First-principles data

Task: estimate the HSE06 with spin-orbit coupling where it matters, at 300 K result for Mg2ZnS3 in Cc.
Answer: m*_DOS,e (HSE06) 0.25 m0

Q: What does HSE06 with spin-orbit coupling where it matters, at 300 K give for AsCd2Ge2P3 in C2?
A: The m*_DOS,e (HSE06) is 0.09 m0.

Task: estimate the HSE06 with spin-orbit coupling where it matters, at 300 K result for GaGeSe in R-3m.
Answer: m*_DOS,e (HSE06) 0.12 m0

Task: estimate the HSE06 with spin-orbit coupling where it matters, at 300 K result for wurtzite AlN in P63mc.
Answer: m*_DOS,e (HSE06) 0.31 m0

Q: What does HSE06 with spin-orbit coupling where it matters, at 300 K give for Ba2GeSe2Te2 in P21/m?
A: The m*_DOS,e (HSE06) is 1.48 m0.

Q: What does HSE06 with spin-orbit coupling where it matters, at 300 K give for BaSiS3 in P21/c?
A: The m*_DOS,e (HSE06) is 2.32 m0.

Q: What does HSE06 with spin-orbit coupling where it matters, at 300 K give for B2MgO4 in C2/c?
A: The m*_DOS,e (HSE06) is 0.59 m0.

Task: estimate the HSE06 with spin-orbit coupling where it matters, at 300 K result for Ga4O8Sn in C2/m.
Answer: m*_DOS,e (HSE06) 0.29 m0

Q: What does HSE06 with spin-orbit coupling where it matters, at 300 K give for CaFe2O4-type CaGa2O4?
A: The m*_DOS,e (HSE06) is 0.32 m0.